crystal & symmetry & system & functional & remark & result \\
\hline
Ga$_{2}$O$_{3}$ in the amorphous phase & - & Ga atom (bonded to 4 O; to 5 O without the defect; 2.19 Å from the defect) at an O vacancy holding one H (charge -1; as H on metal; the missing O was bonded to 4 Ga; nearest metals Ga at 1.9 Å, Ga at 2.1 Å, Ga at 2.2 Å, Ga at 2.3 Å and Ga at 3.2 Å) & LAK on r²SCAN geometries & such values missed their lab check; a learned potential made the glass; metals trap two of the electrons, and in HSE06 such forms are almost never as stable as charge +1 & ⁷¹Ga quadrupole coupling constant (C_Q) 27.5 MHz \\
Mo(N(CH3)2)4 adsorbed on Mo(110) precovered with 4.6 O per nm² & - & 1.75 nm² cell & rev-vdW-DF2 & this method missed its lab check on clean surfaces & energy of adsorption (negative = exothermic) -3.59 eV \\
AlMe3 adsorbed on bare α-Al2O3(1-102) & - & coverage 0.82 per nm², intact & r²SCAN+rVV10 & - & shortest adsorbate–surface C–Al distance 2.18 angstrom; shortest adsorbate–surface Al–O distance 1.80 angstrom; maximum change in Al–C bond length upon adsorption 0.128 angstrom \\
dried a-SiO$_{2}$ with strained, exposed Si atoms and 1.4 free OH groups per nm² & - & C atom (in CO; bonded to O, and to O and Si of the surface) of reacted CO (inserted into a surface Si-O bond), coverage 0.69 per nm² & r²SCAN on r²SCAN+rVV10 geometries & one small patch, and a learned potential made the glass; the surface is metastable, as it has a lower form; other products may be lower; less sure, as electrons probably drifted into a level that the hole pulls down & QTAIM charge of C in the presence of the core hole, including the hole's charge 0.39 e; core-hole-induced increase in the adsorbate's Bader electron count (overestimates CT) 0.82 \\
MoO$_{2}$(OH)-OMoO$_{2}$OH + HF$_{2}$⁻ + NH$_{4}$⁺ reaction (aqueous, Mo-O cleavage, MoO$_{3}$ cluster model) & - & 3 further explicit waters, etchant at 1 mol/L, its parts already together, a path on which the metal first binds the new group & PBE0-D3(BJ)/SMD//B3LYP-D4 & this method missed its lab check; includes the metal's uptake of water; the metal may hold too few waters; forms with a further bridge, which can be much lower, were left out & G(reactant complex) − G(separated reactants) at 25 °C -22.4 kJ/mol; Gibbs free energy of the first transition state (Mo-F bond formation and H transfer) relative to the separated reactants at 25 °C 1.8 kJ/mol; relative Gibbs energy ΔG of the intermediate (bond uncleaved, incoming non-water group bound to the metal, 25 °C, separated reactants as zero) -14.1 kJ/mol; ΔG$_{PC}$ relative to isolated reactants (T = 25 °C) -6.8 kJ/mol \\
organosilicate glass (SiCOH) with two methyl groups to three Si (modelled as Si27C18O45H54) & - & reaction Si-CH3 + H2O → Si-OH + CH4 of one molecule with one Si-CH3 bond, at one 1.83 Å bond picked for a low transition state, with the attacked Si bonded to 3 O and 1 C, and the leaving C to 3 H and 1 Si at angles of 110°, 111° and 113° to the bond & rev-vdW-DF2 on r²SCAN+rVV10 geometries & barely checked against measurements; the glass is a bond-switching model; probably about 0.2 eV too low, to judge by coupled cluster on molecules & transition-state energy relative to the gas-phase molecule and pristine glass 1.59 eV; barrier to reaction from the molecule's energetically most favourable state beside the bond 1.93 eV \\
NiAl & Pm-3m & in shear on (123) along [-1-11], other stresses relaxed & DFT-PBEsol & not checked against measurements & engineering shear strain at peak shear stress 38.5 % \\
polar dissociation of an isolated MoOCl(NH$_{2}$) molecule to MoOCl⁺ and NH$_{2}$⁻ by electron impact & - & - & CCSD(T)//ωB97X-D3(BJ) & not checked against measurements; some of this molecule's thresholds have a large triples correction; a ground state's spin is unsure & thermodynamic threshold (T = 0 K) 11.30 eV \\